DFT results

Crystal & Symmetry & System & Method & Result \\
\hline
YTiNi4Ga2 & P-6m2 & - & SOGGA & density of states within about 0.2 eV of the Fermi level 0.741 states/eV per atom \\
SrZn2MgGa & #107 & - & optB88-vdW & density of states within about 0.2 eV of the Fermi level 0.501 states/eV per atom \\
PtPdTl & #12 & - & optB86b-vdW & density of states within about 0.2 eV of the Fermi level 0.336 states/eV per atom \\
Heusler FeCo2Ga & - & +2.4% biaxial strain parallel to (001), zero out-of-plane strain & rSCAN & density of states within about 0.2 eV of the Fermi level 0.520 states/eV per atom; mean Fermi velocity 4.080 10⁵ m/s; spin polarisation near the Fermi level -29.43 %; largest spin moment on one atom 2.959 μB \\
Cu3GeN & #221 & - & TM & density of states within about 0.2 eV of the Fermi level 0.448 states/eV per atom \\
CaLu2AlO & P4/mmm & - & SCAN+rVV10 & density of states within about 0.2 eV of the Fermi level 0.425 states/eV per atom \\
Sc2Cd & P63/mmc & - & HSE06 & density of states within about 0.2 eV of the Fermi level 0.231 states/eV per atom; shear modulus (Hill average) 49.29 GPa; Young's modulus (Hill average) 119.2 GPa; elastic constant C11 135.0 GPa; elastic constant C12 50.15 GPa; elastic constant C13 25.90 GPa \\
Mg2VTaN4 & #10 & - & PBEsol & density of states within about 0.2 eV of the Fermi level 0.384 states/eV per atom; spin polarisation near the Fermi level 38.21 %; shear modulus (Hill average) 157.3 GPa; Young's modulus (Hill average) 378.1 GPa; largest spin moment on one atom 0.843 μB; Poisson's ratio (Hill average) 0.202 \\
body-centered cubic tantalum metal & - & uniaxial strain ε = +1.2% along [111] & AM05+SOC & density of states within about 0.2 eV of the Fermi level 1.378 states/eV per atom; mean Fermi velocity 5.847 10⁵ m/s; energy relative to the unstrained cell 1.358 meV/atom; uniaxial stress, positive in tension 2.249 GPa \\
Rh3Al2In & #123 & - & HSE12s & density of states within about 0.2 eV of the Fermi level 0.241 states/eV per atom \\
MgTaCo2 & #123 & (001) plane strained biaxially by +1.6% & r²SCAN+rVV10 & density of states within about 0.2 eV of the Fermi level 0.487 states/eV per atom; mean Fermi velocity 3.858 10⁵ m/s; spin polarisation near the Fermi level 34.11 %; largest spin moment on one atom 1.023 μB; energy relative to the unstrained cell 7.276 meV/atom; mean in-plane stress, positive in tension 5.091 GPa \\
MoNiAl2 & P4/mmm & - & PBEsol & density of states within about 0.2 eV of the Fermi level 0.636 states/eV per atom; mean Fermi velocity 2.519 10⁵ m/s; Poisson's ratio (Hill average) 0.301; longitudinal speed of sound in a polycrystal 6.662 km/s; transverse speed of sound in a polycrystal 3.555 km/s; elastic Debye temperature 497.8 K \\